Calculated properties

wurtzite aluminum nitride, N-site Se, charge 0, spin 1/2, about Cs symmetry, nucleus: Se with 4 Al at 2.28 to 2.36 Å, part of the defect, 2.36 Å from the atom with the most spin by r²SCAN on HSE06 geometries (remark: the isotropic part lacks core polarization; in a test radical the isotropic part was over 25% off the all-electron value) → A<sub>iso</sub>(⁷⁷Se) -5.10 MHz, axial part b of the ⁷⁷Se hyperfine interaction (A∥ = a<sub>iso</sub> + 2b) 0.26 MHz
β-silicon nitride, N-site Se, charge +2, spin 1/2, on the N site with 3 Si at a mean 1.73 Å, about C3h symmetry, nucleus: Se with 3 Si at 2.25 Å, part of the defect and with the most spin by DD-PBE0 on HSE06 geometries (remark: the isotropic part lacks core polarization) → A<sub>iso</sub>(⁷⁷Se) 130 MHz, axial part b of the ⁷⁷Se hyperfine interaction (A∥ = a<sub>iso</sub> + 2b) 333 MHz